First-principles data

transition-state theory on optB88-vdW//r2SCAN+rVV10 run on NH₂/NH-terminated amorphous Si₃N₄ (4.3 NH₂/nm², 4.3 NH/nm²), reaction [C2H3O2]* + Ru(EtCp)2 → EtCp* + [C2H3O2]Ru(EtCp) (Ru(EtCp)2 = bis(ethylcyclopentadienyl)ruthenium) at a full inhibitor layer of acetic acid (bound by AcOH + NH2* → C2H3O2* + NH3; 4.3 per nm²), 1.16 nm² slab cell, gas phase at 10 Pa (remark: not checked against measurements; from a constrained structure, not a true saddle; its edge-sharing tetrahedra may be unusually reactive; one patch of a glass that a learned potential made; the final products' energy is unknown; the slab has a lower form; with estimated vibrations) finished: log10 of the site-normalized net reaction rate in s⁻¹ at 150 °C, with competing channels neglected = -59.6, log10 of the site-normalized net reaction rate in s⁻¹ at 250 °C, with competing channels neglected = -48.5, log10 of the site-normalized net reaction rate in s⁻¹ at 350 °C, with competing channels neglected = -40.9
transition-state theory on rev-vdW-DF2//r2SCAN+rVV10 run on amorphous SiO2 with 4.1 OH per nm², reaction [C11H19O2]* + Mo(CO)6 → [C11H19O2]Mo(CO)5* + CO at a full inhibitor layer of 2,2,6,6-tetramethyl-3,5-heptanedione (enol) (bound by Hthd + OH* → C11H19O2* + H2O; 1.4 per nm²), 1.45 nm² cell, gas at 10 Pa (remark: not checked against measurements; an unconfirmed saddle; one patch of a glass that a learned potential made; the reference layer relaxed to a lower form; the slab has a lower form; with estimated vibrations) finished: log10 of the site-normalized net reaction rate in s⁻¹ at 150 °C, with competing channels neglected = -20.2, log10 of the site-normalized net reaction rate in s⁻¹ at 250 °C, with competing channels neglected = -16.4, log10 of the site-normalized net reaction rate in s⁻¹ at 350 °C, with competing channels neglected = -13.8
transition-state theory on optB88-vdW//r2SCAN+rVV10 run on amorphous HfO₂ (6.7 OH nm⁻²) with co-adsorbed MoCl₄ and Cl from MoCl₅ dissociation, reaction MoCl4* + H2 → MoHCl3* + HCl, 1.19 nm² slab cell, gas phase at 10 Pa (remark: not checked against measurements; one patch of a glass that a learned potential made) finished: log10 of the site-normalized net reaction rate in s⁻¹ at 150 °C, with competing channels neglected = -11.5, log10 of the site-normalized net reaction rate in s⁻¹ at 250 °C, with competing channels neglected = -8.5, log10 of the site-normalized net reaction rate in s⁻¹ at 350 °C, with competing channels neglected = -6.6, log10 of the site-normalized net reaction rate in s⁻¹ at 450 °C, with competing channels neglected = -5.3
transition-state theory on r2SCAN+rVV10 run on clean Ru(0001), reaction BuCCH → C6H9* + H* (by C-H scission; BuCCH = 1-hexyne), 1.01 nm² slab cell, gas phase at 10 Pa (remark: this method missed its lab check on sticking probabilities; assumes that the H is carried off) finished: log10 of the site-normalized net reaction rate in s⁻¹ at 150 °C, with competing channels neglected = 4.5, log10 of the site-normalized net reaction rate in s⁻¹ at 250 °C, with competing channels neglected = 4.4, log10 of the site-normalized net reaction rate in s⁻¹ at 350 °C, with competing channels neglected = 4.4, log10 of the site-normalized net reaction rate in s⁻¹ at 450 °C, with competing channels neglected = 4.3
transition-state theory on rev-vdW-DF2//r2SCAN+rVV10 run on bare W(110), reaction Mo(NtBu)2(NMe2)2 → Mo(NtBu)(NMe2)2* + NtBu* (Mo(NtBu)2(NMe2)2 = bis(tert-butylimido)bis(dimethylamido)molybdenum), 1.48 nm² cell, gas at 10 Pa (remark: this method missed its lab check on sticking probabilities; other bonds change too; the saddle covers only part of the step; with estimated vibrations) finished: log10 of the site-normalized net reaction rate in s⁻¹ at 150 °C, with competing channels neglected = 4.2, log10 of the site-normalized net reaction rate in s⁻¹ at 250 °C, with competing channels neglected = 4.1, log10 of the site-normalized net reaction rate in s⁻¹ at 350 °C, with competing channels neglected = 4.1, log10 of the site-normalized net reaction rate in s⁻¹ at 450 °C, with competing channels neglected = 4.0
transition-state theory on HSE06-D3(BJ)//r2SCAN+rVV10 run on amorphous WO3 with 4.1 OH per nm² (a model of tungsten's native oxide), reaction [C4H12NSi]H* + Hf(NMe2)4 → [C4H12NSi]Hf(NMe2)3* + HNMe2 (Hf(NMe2)4 = tetrakis(dimethylamido)hafnium) at a full inhibitor layer of bis(dimethylamino)dimethylsilane (bound by SiMe2(NMe2)2 + 2 H* → SiC4H13N* + C2H7N; 2.0 per nm²), 1.46 nm² cell, gas at 10 Pa (remark: not checked against measurements; a structure isn't fully relaxed; from a constrained structure, not a true saddle; one patch of a glass that a learned potential made; other bonds change too; the reference layer relaxed to a lower form; with estimated vibrations) finished: log10 of the site-normalized net reaction rate in s⁻¹ at 150 °C, with competing channels neglected = -17.2, log10 of the site-normalized net reaction rate in s⁻¹ at 250 °C, with competing channels neglected = -15.0, log10 of the site-normalized net reaction rate in s⁻¹ at 350 °C, with competing channels neglected = -13.5
transition-state theory on optB88-vdW//r2SCAN+rVV10 run on amorphous Al₂O₃ film surface with an areal OH density of 7.2/nm², reaction OH* + triazole → C2H2N3* + H2O (triazole = 1,2,4-triazole), 1.11 nm² slab cell, gas phase at 10 Pa (remark: r2SCAN+rVV10 missed its lab check on sticking probabilities; a lower path may exist; includes a surface proton's move; one patch of a glass that a learned potential made; other bonds change too; the slab has a lower form) finished: log10 of the site-normalized net reaction rate in s⁻¹ at 150 °C, with competing channels neglected = -4.3, log10 of the site-normalized net reaction rate in s⁻¹ at 250 °C, with competing channels neglected = -0.5, log10 of the site-normalized net reaction rate in s⁻¹ at 350 °C, with competing channels neglected = 0.2, log10 of the site-normalized net reaction rate in s⁻¹ at 450 °C, with competing channels neglected = 0.2
transition-state theory on optB88-vdW//r2SCAN+rVV10 run on bare Cu(111), reaction HfCp(NMe2)3 → C11H22HfN3* + H* (by C-H scission; HfCp(NMe2)3 = (cyclopentadienyl)tris(dimethylamido)hafnium) at a full inhibitor layer of pyridine (bound by pyridine → C5H4N* + ½ H2; 4.7 per nm²), 1.48 nm² cell, gas at 10 Pa (remark: not checked against measurements; a product has no bond to the surface, and might desorb; assumes that the H is carried off; the inhibitors move aside, over an unknown barrier; with estimated vibrations) finished: log10 of the site-normalized net reaction rate in s⁻¹ at 150 °C, with competing channels neglected = -25.2, log10 of the site-normalized net reaction rate in s⁻¹ at 250 °C, with competing channels neglected = -20.9, log10 of the site-normalized net reaction rate in s⁻¹ at 350 °C, with competing channels neglected = -17.9
transition-state theory on optB88-vdW//r2SCAN+rVV10 run on bare TiN(100), reaction MoOCl4 → MoOCl3* + Cl* at a full inhibitor layer of aniline (bound by aniline → C6H6N* + ½ H2; 4.5 per nm²), less one molecule per cell,, 1.78 nm² cell, gas at 10 Pa (remark: not checked against measurements; the product can fall back, so it assumes a further step that takes 1 s; with estimated vibrations) finished: log10 of the site-normalized net reaction rate in s⁻¹ at 250 °C, with competing channels neglected = -4.9, log10 of the site-normalized net reaction rate in s⁻¹ at 400 °C, with competing channels neglected = -3.7, log10 of the site-normalized net reaction rate in s⁻¹ at 550 °C, with competing channels neglected = -2.9
transition-state theory on optB88-vdW//r2SCAN+rVV10 run on bare Pt(111), reaction C2H5O* → C2H4O + H* at a full inhibitor layer of ethanol (bound by EtOH → C2H5O* + ½ H2; 4.2 per nm²), 1.67 nm² cell (remark: r2SCAN+rVV10 missed its lab check on layers' densities and losses; other bonds change too; the loss may only thin the layer) finished: log10 of the site-normalized net reaction rate in s⁻¹ at 150 °C, with competing channels neglected = 1.4, log10 of the site-normalized net reaction rate in s⁻¹ at 250 °C, with competing channels neglected = 4.6, log10 of the site-normalized net reaction rate in s⁻¹ at 350 °C, with competing channels neglected = 6.7, log10 of the site-normalized net reaction rate in s⁻¹ at 450 °C, with competing channels neglected = 7.9
transition-state theory on HSE06-D3(BJ)//r2SCAN+rVV10 run on a-MoO₃ with 4.1 OH/nm² (Mo native oxide model), reaction HfCp2Cl2 → Hf(C5H5)2Cl* + Cl* (HfCp2Cl2 = dichlorobis(cyclopentadienyl)hafnium), 1.46 nm² slab cell, gas phase at 10 Pa (remark: r2SCAN+rVV10 missed its lab check on sticking probabilities; a higher saddle may lie on the way; no saddle was found; one patch of a glass that a learned potential made; the product can fall back, so it assumes a further step that takes 1 s; with estimated vibrations) finished: log10 of the site-normalized net reaction rate in s⁻¹ at 150 °C, with competing channels neglected = 1.2, log10 of the site-normalized net reaction rate in s⁻¹ at 250 °C, with competing channels neglected = -1.8, log10 of the site-normalized net reaction rate in s⁻¹ at 350 °C, with competing channels neglected = -3.8, log10 of the site-normalized net reaction rate in s⁻¹ at 450 °C, with competing channels neglected = -5.3
transition-state theory on optB88-vdW//r2SCAN+rVV10 run on clean Si(100)-p(2×2) with buckled dimers, reaction PH2(tBu) → PH(tBu)* + H* (PH2(tBu) = (tert-butyl)phosphine), 1.18 nm² slab cell, gas phase at 10 Pa (remark: r2SCAN+rVV10 missed its lab check on sticking probabilities; a by-product's leaving isn't counted; a lower path may exist; the product can fall back, so it assumes a further step that takes 1 s) finished: log10 of the site-normalized net reaction rate in s⁻¹ at 150 °C, with competing channels neglected = 4.4, log10 of the site-normalized net reaction rate in s⁻¹ at 250 °C, with competing channels neglected = 4.1, log10 of the site-normalized net reaction rate in s⁻¹ at 350 °C, with competing channels neglected = 3.2, log10 of the site-normalized net reaction rate in s⁻¹ at 450 °C, with competing channels neglected = 1.1
transition-state theory on ωB97M-V//r2SCAN+rVV10 run on amorphous TiO2 with 4.1 OH per nm², reaction [C5H7O2]* + HfCl4 → Cl* + [C5H7O2]HfCl3* at a full inhibitor layer of acetylacetone (enol) (bound by Hacac + OH* → C5H7O2* + H2O; 2.0 per nm²), 1.46 nm² cell, gas at 10 Pa (remark: not checked against measurements; a higher saddle may lie on the way; one patch of a glass that a learned potential made; the product can fall back, so it assumes a further step that takes 1 s; with estimated vibrations) finished: log10 of the site-normalized net reaction rate in s⁻¹ at 150 °C, with competing channels neglected = -10.3, log10 of the site-normalized net reaction rate in s⁻¹ at 250 °C, with competing channels neglected = -8.3, log10 of the site-normalized net reaction rate in s⁻¹ at 350 °C, with competing channels neglected = -7.0
transition-state theory on HSE06-D3(BJ)//r2SCAN+rVV10 run on hydroxylated monoclinic ZrO₂(-111) with 4.5 bridging OH nm⁻², reaction O-H* + MoO2Cl2 → O-MoO2Cl* + HCl at a full inhibitor layer of aniline (bound by aniline + OH* → C6H6N* + H2O; 2.3 per nm²), less one molecule per cell,, 1.33 nm² slab cell, gas phase at 10 Pa (remark: not checked against measurements; no saddle was found; the products lie above the transition state; with estimated vibrations) finished: log10 of the site-normalized net reaction rate in s⁻¹ at 250 °C, with competing channels neglected = 4.1, log10 of the site-normalized net reaction rate in s⁻¹ at 400 °C, with competing channels neglected = 4.2, log10 of the site-normalized net reaction rate in s⁻¹ at 550 °C, with competing channels neglected = 4.1
transition-state theory on HSE06-D3(BJ)//r2SCAN+rVV10 run on Cu2O(100) with 5.6 bridging OH per nm² (a model of copper's native oxide), reaction Hf(NMe2)4 → Hf(NMe2)3* + NMe2* (Hf(NMe2)4 = tetrakis(dimethylamido)hafnium) at a full inhibitor layer of acetylacetone (enol) (bound by Hacac + OH* → C5H7O2* + H2O; 2.8 per nm²), 1.43 nm² cell, gas at 10 Pa (remark: not checked against measurements; a higher saddle may lie on the way; an unconfirmed saddle; in the adsorbed product the ligand only bridges to the surface; the product can fall back, so it assumes a further step that takes 1 s; with estimated vibrations) finished: log10 of the site-normalized net reaction rate in s⁻¹ at 150 °C, with competing channels neglected = -48.2, log10 of the site-normalized net reaction rate in s⁻¹ at 250 °C, with competing channels neglected = -42.6, log10 of the site-normalized net reaction rate in s⁻¹ at 350 °C, with competing channels neglected = -38.7
transition-state theory on optB88-vdW//r2SCAN+rVV10 run on clean Mo(110), reaction Mo(PhEt)2 → C16H19Mo* + H* (by C-H scission; Mo(PhEt)2 = bis(ethylbenzene)molybdenum) at a full inhibitor layer of (dimethylamino)trimethylsilane (bound by SiMe3(NMe2) → SiC5H14N* + ½ H2; 2.0 per nm²), less one molecule per cell,, 1.54 nm² slab cell, gas phase at 10 Pa (remark: not checked against measurements; a structure isn't fully relaxed; assumes that the H is carried off; with estimated vibrations) finished: log10 of the site-normalized net reaction rate in s⁻¹ at 150 °C, with competing channels neglected = 4.2, log10 of the site-normalized net reaction rate in s⁻¹ at 250 °C, with competing channels neglected = 4.1, log10 of the site-normalized net reaction rate in s⁻¹ at 350 °C, with competing channels neglected = 4.1